| compound | system | theory | remark | result |
|---|---|---|---|---|
| AlH2Br on the (110) surface of molybdenum | - | rev-vdW-DF2 | this method missed its lab check; some starts fell apart, so it may be short-lived | adsorption energy E_ads (negative = bound) -3.13 eV; formation energy (reference species: Al(s), HBr(g), H2(g)) -3.30 eV |
| amorphous InGaZnO4 (cooled at 3 K/ps) | O atom (bonded to 2 In and 2 Ga; 3.98 Å from the defect) at interstitial H (charge -1; as a hydroxyl; nearest metals Ga at 2.4 Å, Ga at 2.4 Å, Zn at 2.5 Å, In at 3.1 Å and In at 3.2 Å) | r2SCAN | not checked against measurements; a learned potential made the glass; metals trap two of the electrons, and in HSE06 such forms are almost never as stable as charge +1; includes a lasting rearrangement of the glass; without the cell's charged background, about 0.2 eV higher per unit of positive charge; with the core hole its sign may differ | initial-state ΔBE(O 1s) vs. the O mean in the defect-free film 0.02 eV; initial-state O 1s core-level binding energy shift relative to the same atom in the defect-free structure -0.40 eV |
| Mn single atom + V_S(top) in free-standing 1H-WS2 monolayer | at the transition state for passing through | r2SCAN+rVV10 | - | height above the mid-plane of the sheet -0.55 Å; net Bader charge of Mn 0.51 e; Hirshfeld magnetic moment of Mn 1.76 Bohr magnetons; total spin moment M_tot 1 Bohr magnetons; nearest-neighbour Mn–W distance 2.18 Å; nearest-neighbour Mn–S distance 2.18 Å |
| molybdenum–barium neutral-atom pair in isolation | lowest electronic state found, classical scattering by the repulsive part of the potential, by centre-of-mass energy | scalar-relativistic PBE0 | not checked against measurements | σ_m at 100 eV 5.48 Å²; σ_m at 300 eV 3.54 Å²; σ_m at 1000 eV 1.96 Å²; σ_m at 3000 eV 1.06 Å² |
| O vacancy with added H near the interface of La-doped HfO2/SiO2 on Si(001) | 0.2 Å into the amorphous HfO2 from interface 2, the first interface of SiO2 with HfO2 | r2SCAN | one site in one model; the passivant doesn't stay bonded at the defect; its depth differs with its charge; this method missed its lab check | d(O-H), q = +3 1.012 Å; harmonic O-H stretching-mode wavenumber (q = +3) 2764 1/cm; anharmonic O–H stretching frequency, charge state +3 2218 1/cm; harmonic ω(O-D) at charge state +3 2012 1/cm; anharmonic O-deuterium stretching vibrational frequency in the +3 charge state 1735 1/cm |
| clean Ru(0001) surface | (cyclopentadienyl)tris(dimethylamido)hafnium adsorbed on a full inhibitor layer of C6H6 (bound by C6H6 → C6H6*; 2.5 per nm²), less one molecule per cell,, 1.57 nm² cell, gas at 10 Pa | transition-state theory on rev-vdW-DF2//r2SCAN+rVV10 | not checked against measurements; with estimated vibrations | log10(θ) at adsorption-desorption equilibrium for the intact molecule, 250 °C, reactions ignored -5.8 |
| gas-phase dissociative ionization e⁻ + BMe2Br → BMeBr⁺ + CH3 + 2 e⁻ | - | r2SCAN-D4//ωB97X-D3(BJ) | not checked against measurements | 0 K thermochemical limit for the reaction 10.85 eV |
| few-layer WSe2 (N = 4, stacking order AbA BcB AbA BcB) | sites lettered from the bottom, anions in capitals | r2SCAN+rVV10 | not checked against measurements | binding energy per pair of adjacent layers 21.81 meV Å⁻² |